DFT results

Crystal, Theory, Descent barrier [eV], Log10 of the islands per cm², Seed left bare at 1 ML [%], Atoms swapped into the seed [%]
Al deposited on −2%-strained Al(100) at 270 K and 0.05 ML/s, VASP (PBE), 0.279, 12.50, 2.27, 0.0
"Ag on Pd(100) (substrate temperature 225 K, deposition rate 0.01 ML/s)", VASP (PBE), 0.469, 13.00, 22.7, 0.0
"Cu on Pd(100) (strain −2%, substrate temperature 380 K, deposition rate 0.5 ML/s)", VASP (PBE), 0.490, 12.82, 1.45, 0.0
"Au on Pd(100) (strain −2%, substrate temperature 470 K, deposition rate 100 ML/s)", VASP (PBE), 0.488, 12.68, 4.44, 0.0